tetragonal CrGa₂ in P4/mmm
functional: r2SCAN meta-GGA
remark: With all its spins parallel, the crystal lies 187 meV per spin above this order in r2SCAN, which is far more than in the model. So its spins don't follow the model, and none of these values can be relied on
paramagnetic Curie–Weiss temperature: 657 K